First-principles data

With PBEsol+DMFT, we obtain for orthorhombic Na<sub>2</sub>V<sub>2</sub>Br<sub>5</sub>Cl [Amm2, no. 38] (remark: not the ground state) a largest long-lived d-shell local moment in the paramagnetic state of 2.964 μB and a largest instantaneous d-shell magnetic moment of 3.048 μB. With DFT (PBEsol), we obtain for rhombohedral Zn<sub>4</sub>S<sub>3</sub>Se [R3m, no. 160] a heat of formation of -0.78 eV per atom.